Calculated properties

With HSE06 ΔSCF on r2SCAN+rVV10 geometries, we obtain for a C atom (in C2H6InO3; bonded to 3 H and In) of the adsorbed product of the step O-InMe2* + O3 → O-InMe(CH2-OOOH)* (earlier: InMe3 binds at O-H and loses Me as CH4) on hydroxylated α-cristobalite SiO2(101) (single silanols, 4.9 OH/nm²) (adsorption density 0.61 nm⁻²) (remark: not checked against measurements; the product may have lower forms) a C 1s core-level shift relative to C bonded to 3 H and In in gas-phase InMe3 of 0.08 eV.
With PBEsol ΔSCF on r2SCAN+rVV10 geometries, we obtain for a C atom (bonded to 2 C and F; one of 2 alike) of intact adsorbed hexafluorobutadiene on bare α-Al2O3(0001) (coverage 0.73 per nm²) (remark: not checked against measurements) a core-level C 1s binding-energy shift (relative to C bonded to 2 C and F in gaseous C4F6) of -1.99 eV.